Computed values

Calculations on a Pb atom occupying an In lattice site (Pb_In) (site 3 of 4) in In3N2P (space group R3) (1 out of 12) with r2SCAN yield a total spin magnetic moment of the cell of 0.999 μ_B and a max. atomic spin moment m_s of 0.158 μ_B.